Simulation summary

1. monoclinic Al$_4$AgCuCo$_4$ [#6]: HSE06 (remark: doubtful: the cell isn't fully relaxed) calculated bandgap 0.0 eV
2. rhombohedral lead zirconate [#160]: HSE06 calculated E$_g$ (direct) 4.210 eV
3. Zr2PbGeS6Se2 [Cm], +1% biaxial strain in the (100) plane: LDA (VWN) calculated E$_g$ (direct) 0.671 eV
4. rhombohedral In$_4$Ba$_3$O$_9$ [#148], fixed Ba$_3$Sc$_4$O$_9$ cell: r²SCAN (remark: without LO-TO splitting) top zone-centre optical mode 770 cm^-1
5. YNi3Cu2 [P6/mmm]: SevenNet-l3i5 (machine-learned potential) (remark: without LO-TO splitting) top zone-centre optical mode 296 cm^-1
6. tetragonal Ga$_2$GeSe [#122]: HSE06 calculated E$_g$ (direct) 1.101 eV
7. triclinic GaCsGeSeS$_3$ [#1]: LDA (remark: doubtful: it includes the strain energy of another functional's geometry) heat of formation -0.7 eV per atom
8. hexagonal Zn$_2$Ba$_2$Sb$_2$O [#194]: PET-OMAD-S (machine-learned potential) (remark: without LO-TO splitting) top zone-centre optical mode 451 cm^-1
9. trigonal Ga$_2$Ru$_3$Mn [#164], fixed MnNi$_3$Ga$_2$ cell: LDA magnetic moment 0.4 μB per atom
10. tetragonal gallium arsenate [#82]: r²SCAN heat of formation -1.7 eV per atom; vs observed: GaAsO4 (P3121): formation enthalpy -240.6 kcal/mol (298 K)
11. orthorhombic CdSr$_2$O$_3$ [#44]: r²SCAN bulk modulus 100 GPa
12. tetragonal NaIF [#139]: PBEsol (remark: doubtful: the gap is so narrow that the bands may be crossed or inverted) calculated E$_g$ (direct) 0.488 eV